Simulation summary

At the r2SCAN+rVV10 level, the reaction Si-CH3 + HF → Si-F + CH4 of one molecule with one Si-CH3 bond in a-SiC:H (42 at.% H, Si$_{40}$C$_{44}$H$_{60}$) (at one 1.88 Å bond picked as typical, with the attacked Si bonded to 1 H and 3 C, and the leaving C to 3 H and 1 Si at angles of 109°, 111° and 115° to the bond, with the molecule beside it, before it reacts) (remark: the glass is a bond-switching model) shows a distance between the attacked Si and the leaving C of 1.88 Å, a distance of the molecule's fluorine atom from the attacked silicon atom of 3.30 Å, a distance between the attacking molecule's fluorine and the transferring hydrogen of 0.97 Å and an internuclear distance r from the migrating H to the leaving-group C of 3.96 Å. According to r2SCAN+rVV10, the reaction Si-C + H2S → Si-SH + H-C of one molecule with one Si-C bond in a-SiCN:H with 39 at.% H (modeled as Si$_{36}$N$_{22}$C$_{28}$H$_{54}$) (at one 1.9 Å bond picked as typical, with the attacked Si bonded to 1 N and 3 C, and the leaving C to 1 H and 3 Si at angles of 104°, 110° and 121° to the bond, with the molecule beside it, before it reacts) (remark: the glass is a bond-switching model) has a distance between the attacked Si and the leaving C of 1.90 Å, a distance of the molecule's sulfur atom from the attacked silicon atom of 3.29 Å, a distance between the attacking molecule's sulfur and the transferring hydrogen of 1.34 Å and an internuclear distance r from the migrating H to the leaving-group C of 3.03 Å. At the r2SCAN+rVV10 level, the reaction Si-C + H2 → Si-H + H-C of one molecule with one Si-C bond in amorphous SiOCN (hydrogen content 11 at.%, cell composition Si$_{40}$O$_{40}$N$_{18}$C$_{10}$H$_{14}$) (at one 1.98 Å bond picked for a low transition state, with the attacked Si bonded to 2 O, 1 N and 1 C, and the leaving C to 2 H and 2 Si at angles of 97°, 109° and 140° to the bond, with the molecule beside it, before it reacts) (remark: the glass is a bond-switching model) shows a distance between the attacked Si and the leaving C of 1.98 Å, a distance between the attacked Si and the attacking H of the molecule of 5.55 Å, a distance of the transferred hydrogen from the incoming molecule's attacking hydrogen of 0.75 Å and an internuclear distance r from the migrating H to the leaving-group C of 5.08 Å. According to r2SCAN+rVV10, the reaction Si-CH3 + NH3 → Si-NH2 + CH4 of one molecule with one Si-CH3 bond in p-OSG (SiCOH) with 2 CH3 per 3 Si (cell composition Si$_{27}$C$_{18}$O$_{45}$H$_{54}$) (at one 1.84 Å bond picked for a low transition state, with the attacked Si bonded to 3 O and 1 C, and the leaving C to 3 H and 1 Si at angles of 109°, 112° and 112° to the bond, with the molecule beside it, before it reacts) (remark: the glass is a bond-switching model) has a distance between the attacked Si and the leaving C of 1.84 Å, a distance of the molecule's nitrogen atom from the attacked silicon atom of 4.03 Å, a distance between the attacking molecule's nitrogen and the transferring hydrogen of 1.02 Å and an internuclear distance r from the migrating H to the leaving-group C of 4.62 Å. At the r2SCAN+rVV10 level, the reaction Si-C + H2O → Si-OH + H-C of one molecule with one Si-C bond in amorphous silicon oxycarbide with 9% C and no H (modelled as Si42C10O64) (at one 2.05 Å bond picked for a low transition state, with the attacked Si bonded to 2 O and 2 C, and the leaving C to 4 Si at angles of 100°, 101° and 113° to the bond, in the product) (remark: the glass is a bond-switching model) shows a distance between the attacked Si and the leaving C of 3.38 Å, a distance of the molecule's oxygen atom from the attacked silicon atom of 1.64 Å, a distance between the attacking molecule's oxygen and the transferring hydrogen of 3.89 Å and an internuclear distance r from the migrating H to the leaving-group C of 1.10 Å. At the r2SCAN+rVV10 level, the reaction Si-C + HF → Si-F + H-C of one molecule with one Si-C bond in organosilicate glass (SiCOH) with 25% of its bridges as Si-CH$_2$-Si (Si$_{32}$C$_{16}$O$_{48}$H$_{32}$ model) (at one 1.86 Å bond picked as typical, with the attacked Si bonded to 2 O and 2 C, and the leaving C to 2 H and 2 Si at angles of 107°, 110° and 115° to the bond, in the product) (remark: the glass is a bond-switching model) shows a distance between the attacked Si and the leaving C of 3.27 Å, a distance of the molecule's fluorine atom from the attacked silicon atom of 1.60 Å, a distance between the attacking molecule's fluorine and the transferring hydrogen of 2.50 Å and an internuclear distance r from the migrating H to the leaving-group C of 1.10 Å. At the r2SCAN+rVV10 level, the reaction Si-CH3 + HF → Si-F + CH4 of one molecule with one Si-CH3 bond in organosilicate glass (SiCOH) with one methyl group to each Si (modelled as Si22C22O33H66) (at one 1.85 Å bond picked for a low product, with the attacked Si bonded to 3 O and 1 C, and the leaving C to 3 H and 1 Si at angles of 110°, 110° and 113° to the bond, with the molecule beside it, before it reacts) (remark: the glass is a bond-switching model) shows a distance between the attacked Si and the leaving C of 1.84 Å, a distance of the molecule's fluorine atom from the attacked silicon atom of 3.32 Å, a distance between the attacking molecule's fluorine and the transferring hydrogen of 0.96 Å and an internuclear distance r from the migrating H to the leaving-group C of 3.19 Å.